Computed values

Mg1 O1, Ag_Mg, charge 0, spin 1/2, about D4h symmetry, nucleus: Mg with 6 O at 1.99 to 2.12 Å, 4.25 Å from the atom with the most spin, mean of 4 alike / HSE06 (remark: the isotropic part lacks core polarization) / ²⁵Mg A-tensor eigenvalue closest to zero: -0.53 MHz / ²⁵Mg principal hyperfine coupling constant of intermediate magnitude: -0.53 MHz / principal value of A(²⁵Mg) with the greatest magnitude: -1.08 MHz
gaseous Cr(CO)5(NH3), name: amminepentacarbonylchromium / B2GP-PLYP-D3(BJ)//ωB97X-D3(BJ) (remark: not checked against measurements; the double hybrid and the other functionals disagree) / vertical ionisation energy (VIE): 8.41 eV / adiabatic ionisation energy: 8.32 eV
rutile (TiO₂), Al_Ti–F_O pair, charge +1, spin 1/2, about C1 symmetry, nucleus: O with 2 Ti at 1.90 to 1.99 Å and 1 Al at 1.92 Å, 2.67 Å from the atom with the most spin / HSE06 (remark: the sign means little, as η is near 1) / ¹⁷O quadrupolar coupling constant C_Q: 1.98 MHz / η_Q: 0.98
the reaction SiH2I2* → SiHI2* + H* on Si-terminated tetragonal MoSi2(112) precovered with 5.6 I per nm², 1.24 nm² cell / harmonic transition-state theory on optB88-vdW//rev-vdW-DF2 (remark: the same calculation in rev-vdW-DF2 missed its lab check on clean surfaces' barriers; the surface itself rearranges; the barrier may be far too high, as the path may not begin at the reactant's lowest pose; the layer rearranges into a higher form than its reference, and a lower one may exist; the search may have missed a lower arrangement of the layer) / decadic logarithm of the forward rate coefficient in s⁻¹ at 200 °C: -3.0 / decadic logarithm of the forward rate coefficient in s⁻¹ at 300 °C: -0.2 / decadic logarithm of the forward rate coefficient in s⁻¹ at 400 °C: 1.8